## Ba2IrIn6 in P-3m1
r²SCAN results
remark: elastically unstable
11 component of the elastic stiffness tensor in Voigt notation: 34.0 GPa
12 component of the elastic stiffness tensor in Voigt notation: 30.0 GPa
13 component of the elastic stiffness tensor in Voigt notation: 39.2 GPa
33 component of the elastic stiffness tensor in Voigt notation: 81.4 GPa
44 component of the elastic stiffness tensor in Voigt notation: 15.7 GPa
14 component of the elastic stiffness tensor in Voigt notation: -11.4 GPa

## triclinic C13H20Br2O5 in P1, No. 1
r²SCAN+rVV10 results
11 component of the elastic stiffness tensor in Voigt notation: 19.0 GPa
12 component of the elastic stiffness tensor in Voigt notation: 9.3 GPa
13 component of the elastic stiffness tensor in Voigt notation: 6.6 GPa
22 component of the elastic stiffness tensor in Voigt notation: 18.7 GPa
23 component of the elastic stiffness tensor in Voigt notation: 9.3 GPa
33 component of the elastic stiffness tensor in Voigt notation: 18.0 GPa

## orthorhombic La4Ni3Pt in Pmm2, No. 25
r²SCAN results
11 component of the elastic stiffness tensor in Voigt notation: 91.8 GPa
12 component of the elastic stiffness tensor in Voigt notation: 52.6 GPa
13 component of the elastic stiffness tensor in Voigt notation: 52.4 GPa
22 component of the elastic stiffness tensor in Voigt notation: 86.8 GPa
23 component of the elastic stiffness tensor in Voigt notation: 63.1 GPa
33 component of the elastic stiffness tensor in Voigt notation: 65.9 GPa

## rhombohedral tetraarsenic triselenide (As4Se3) in R-3m, No. 166
r²SCAN+rVV10 results
11 component of the elastic stiffness tensor in Voigt notation: 124 GPa
12 component of the elastic stiffness tensor in Voigt notation: 33.7 GPa
13 component of the elastic stiffness tensor in Voigt notation: 28.0 GPa
33 component of the elastic stiffness tensor in Voigt notation: 27.2 GPa
44 component of the elastic stiffness tensor in Voigt notation: 24.4 GPa
14 component of the elastic stiffness tensor in Voigt notation: 14.1 GPa

## CaNTe in P21/c
r²SCAN+rVV10 results
44 component of the elastic stiffness tensor in Voigt notation: 31.1 GPa
55 component of the elastic stiffness tensor in Voigt notation: 11.8 GPa
66 component of the elastic stiffness tensor in Voigt notation: 7.5 GPa
15 component of the elastic stiffness tensor in Voigt notation: 1.0 GPa
25 component of the elastic stiffness tensor in Voigt notation: -5.3 GPa
35 component of the elastic stiffness tensor in Voigt notation: -8.7 GPa

## La3Ru4P4 in Immm
r²SCAN results
44 component of the elastic stiffness tensor in Voigt notation: 45.3 GPa
55 component of the elastic stiffness tensor in Voigt notation: 53.3 GPa
66 component of the elastic stiffness tensor in Voigt notation: 78.4 GPa

## tetragonal LaPtInGa2 in P4/nmm, No. 129
r²SCAN results
11 component of the elastic stiffness tensor in Voigt notation: 145 GPa
12 component of the elastic stiffness tensor in Voigt notation: 52.2 GPa
13 component of the elastic stiffness tensor in Voigt notation: 68.2 GPa
33 component of the elastic stiffness tensor in Voigt notation: 139 GPa
44 component of the elastic stiffness tensor in Voigt notation: 34.4 GPa
66 component of the elastic stiffness tensor in Voigt notation: 22.3 GPa

## C12H20N6O2 in P-1
r²SCAN+rVV10 results
24 component of the elastic stiffness tensor in Voigt notation: -2.8 GPa
25 component of the elastic stiffness tensor in Voigt notation: 0.2 GPa
26 component of the elastic stiffness tensor in Voigt notation: -3.4 GPa
34 component of the elastic stiffness tensor in Voigt notation: 3.9 GPa
35 component of the elastic stiffness tensor in Voigt notation: 3.7 GPa
36 component of the elastic stiffness tensor in Voigt notation: 1.0 GPa

## monoclinic Ca2NiSn2 in C2/m, No. 12
r²SCAN results
11 component of the elastic stiffness tensor in Voigt notation: 90.1 GPa
12 component of the elastic stiffness tensor in Voigt notation: 30.8 GPa
13 component of the elastic stiffness tensor in Voigt notation: 35.1 GPa
22 component of the elastic stiffness tensor in Voigt notation: 108 GPa
23 component of the elastic stiffness tensor in Voigt notation: 40.5 GPa
33 component of the elastic stiffness tensor in Voigt notation: 96.6 GPa

## orthorhombic BaYAgTeSe2 in Cmcm, No. 63
r²SCAN+rVV10 results
remark: elastically unstable
11 component of the elastic stiffness tensor in Voigt notation: 97.6 GPa
12 component of the elastic stiffness tensor in Voigt notation: 32.4 GPa
13 component of the elastic stiffness tensor in Voigt notation: 17.9 GPa
22 component of the elastic stiffness tensor in Voigt notation: 59.8 GPa
23 component of the elastic stiffness tensor in Voigt notation: 20.2 GPa
33 component of the elastic stiffness tensor in Voigt notation: 78.0 GPa

## monoclinic ScZr4N in C2/c, No. 15
r²SCAN results
44 component of the elastic stiffness tensor in Voigt notation: 71.6 GPa
55 component of the elastic stiffness tensor in Voigt notation: 57.0 GPa
66 component of the elastic stiffness tensor in Voigt notation: 52.8 GPa
15 component of the elastic stiffness tensor in Voigt notation: -1.8 GPa
25 component of the elastic stiffness tensor in Voigt notation: 3.9 GPa
35 component of the elastic stiffness tensor in Voigt notation: -6.6 GPa

## monoclinic Sc6Zr2N in C2/c, No. 15
r²SCAN results
11 component of the elastic stiffness tensor in Voigt notation: 146 GPa
12 component of the elastic stiffness tensor in Voigt notation: 34.2 GPa
13 component of the elastic stiffness tensor in Voigt notation: 36.0 GPa
22 component of the elastic stiffness tensor in Voigt notation: 137 GPa
23 component of the elastic stiffness tensor in Voigt notation: 54.0 GPa
33 component of the elastic stiffness tensor in Voigt notation: 147 GPa

## hexagonal chromium dinitride (CrN2) in P6_3/mmc, No. 194
r²SCAN results
11 component of the elastic stiffness tensor in Voigt notation: 550 GPa
12 component of the elastic stiffness tensor in Voigt notation: 174 GPa
13 component of the elastic stiffness tensor in Voigt notation: 150 GPa
33 component of the elastic stiffness tensor in Voigt notation: 1225 GPa
44 component of the elastic stiffness tensor in Voigt notation: 254 GPa

## orthorhombic Sr2GaBiSb in Pmmn, No. 59
r²SCAN+rVV10 results
44 component of the elastic stiffness tensor in Voigt notation: 23.6 GPa
55 component of the elastic stiffness tensor in Voigt notation: 17.7 GPa
66 component of the elastic stiffness tensor in Voigt notation: 13.1 GPa

## zero-dimensional perovskite tetracesium lead hexabromide in R-3c, No. 167
r²SCAN+rVV10 results
11 component of the elastic stiffness tensor in Voigt notation: 22.2 GPa
12 component of the elastic stiffness tensor in Voigt notation: 9.3 GPa
13 component of the elastic stiffness tensor in Voigt notation: 9.6 GPa
33 component of the elastic stiffness tensor in Voigt notation: 27.9 GPa
44 component of the elastic stiffness tensor in Voigt notation: 9.9 GPa
14 component of the elastic stiffness tensor in Voigt notation: -0.3 GPa

## tetragonal barium tellurate (BaTeO4) in I4_1/a, No. 88
r²SCAN results
16 component of the elastic stiffness tensor in Voigt notation: -12.7 GPa

## NpAsSe in P21/m
r²SCAN results
46 component of the elastic stiffness tensor in Voigt notation: -0.1 GPa

## triclinic BaSrSi4O4N4 in P1, No. 1
r²SCAN results
45 component of the elastic stiffness tensor in Voigt notation: 12.0 GPa
46 component of the elastic stiffness tensor in Voigt notation: 10.3 GPa
56 component of the elastic stiffness tensor in Voigt notation: 11.0 GPa

## monoclinic Mn16SiC4 in C2/m, No. 12
r²SCAN results
46 component of the elastic stiffness tensor in Voigt notation: -5.8 GPa

## triclinic Sc(OH)I2·5H2O in P-1, No. 2
r²SCAN+rVV10 results
44 component of the elastic stiffness tensor in Voigt notation: 9.2 GPa
55 component of the elastic stiffness tensor in Voigt notation: 9.5 GPa
66 component of the elastic stiffness tensor in Voigt notation: 6.4 GPa
14 component of the elastic stiffness tensor in Voigt notation: 0.8 GPa
15 component of the elastic stiffness tensor in Voigt notation: -5.4 GPa
16 component of the elastic stiffness tensor in Voigt notation: 3.2 GPa

## tetragonal CrZrSbO6 in P4_2nm, No. 102
r²SCAN+U results
11 component of the elastic stiffness tensor in Voigt notation: 272 GPa
12 component of the elastic stiffness tensor in Voigt notation: 183 GPa
13 component of the elastic stiffness tensor in Voigt notation: 149 GPa
33 component of the elastic stiffness tensor in Voigt notation: 438 GPa
44 component of the elastic stiffness tensor in Voigt notation: 104 GPa
66 component of the elastic stiffness tensor in Voigt notation: 212 GPa

## cubic Li15Si4 in I-43d, No. 220
r²SCAN results
11 component of the elastic stiffness tensor in Voigt notation: 48.1 GPa
12 component of the elastic stiffness tensor in Voigt notation: 21.4 GPa
44 component of the elastic stiffness tensor in Voigt notation: 29.3 GPa

## cubic Ti6ZnSb in Pm-3, No. 200
r²SCAN results
11 component of the elastic stiffness tensor in Voigt notation: 208 GPa
12 component of the elastic stiffness tensor in Voigt notation: 66.3 GPa
44 component of the elastic stiffness tensor in Voigt notation: 54.2 GPa

## orthorhombic Y2HfO5 in Pnma, No. 62
r²SCAN results
11 component of the elastic stiffness tensor in Voigt notation: 219 GPa
12 component of the elastic stiffness tensor in Voigt notation: 85.3 GPa
13 component of the elastic stiffness tensor in Voigt notation: 72.8 GPa
22 component of the elastic stiffness tensor in Voigt notation: 238 GPa
23 component of the elastic stiffness tensor in Voigt notation: 99.5 GPa
33 component of the elastic stiffness tensor in Voigt notation: 212 GPa

## hexagonal Ti2Pd3Pt3 in P6_3/mmc, No. 194
r²SCAN results
11 component of the elastic stiffness tensor in Voigt notation: 385 GPa
12 component of the elastic stiffness tensor in Voigt notation: 154 GPa
13 component of the elastic stiffness tensor in Voigt notation: 149 GPa
33 component of the elastic stiffness tensor in Voigt notation: 389 GPa
44 component of the elastic stiffness tensor in Voigt notation: 86.0 GPa

## orthorhombic ScPd4Pt in Cmmm, No. 65
r²SCAN results
44 component of the elastic stiffness tensor in Voigt notation: 91.8 GPa
55 component of the elastic stiffness tensor in Voigt notation: 89.2 GPa
66 component of the elastic stiffness tensor in Voigt notation: 94.3 GPa

## monoclinic Cs6Fe2O5 in Cm, No. 8
r²SCAN+U+rVV10 results
46 component of the elastic stiffness tensor in Voigt notation: 7.8 GPa

## C11H10N2O in Cc
r²SCAN+rVV10 results
46 component of the elastic stiffness tensor in Voigt notation: 0.5 GPa

## orthorhombic Y7Pt2Se2 in Imm2, No. 44
r²SCAN results
44 component of the elastic stiffness tensor in Voigt notation: 26.9 GPa
55 component of the elastic stiffness tensor in Voigt notation: 41.2 GPa
66 component of the elastic stiffness tensor in Voigt notation: 46.2 GPa

## orthorhombic La2PtAuZn4 in Amm2, No. 38
r²SCAN results
44 component of the elastic stiffness tensor in Voigt notation: 16.0 GPa
55 component of the elastic stiffness tensor in Voigt notation: 26.8 GPa
66 component of the elastic stiffness tensor in Voigt notation: 48.2 GPa

## BaIr4Ge6 in I-42m
r²SCAN results
remark: elastically unstable
11 component of the elastic stiffness tensor in Voigt notation: 262 GPa
12 component of the elastic stiffness tensor in Voigt notation: 71.1 GPa
13 component of the elastic stiffness tensor in Voigt notation: 90.3 GPa
33 component of the elastic stiffness tensor in Voigt notation: 306 GPa
44 component of the elastic stiffness tensor in Voigt notation: 87.6 GPa
66 component of the elastic stiffness tensor in Voigt notation: -18.9 GPa

## monoclinic C5H11Cl2N3 in P2_1, No. 4
r²SCAN+rVV10 results
11 component of the elastic stiffness tensor in Voigt notation: 25.6 GPa
12 component of the elastic stiffness tensor in Voigt notation: 16.0 GPa
13 component of the elastic stiffness tensor in Voigt notation: 16.1 GPa
22 component of the elastic stiffness tensor in Voigt notation: 22.6 GPa
23 component of the elastic stiffness tensor in Voigt notation: 10.6 GPa
33 component of the elastic stiffness tensor in Voigt notation: 25.8 GPa